{"formula": "H-covered Ge(001)-2×1", "case": "reaction H* + H* → H2(g) (recombinative desorption) at the two atoms of one dimer (Ge-H and Si-H), 2.56 nm² cell", "xc": "transition-state theory on r2SCAN+rVV10", "remark": "this method missed its lab check on barriers; a higher saddle may lie on the way; other bonds change too; the surface rearranged as it relaxed", "log10 k (k in s⁻¹) at 300 °C": -5.3, "log10 k (k in s⁻¹) at 400 °C": -2.5, "log10 k (k in s⁻¹) at 500 °C": -0.4}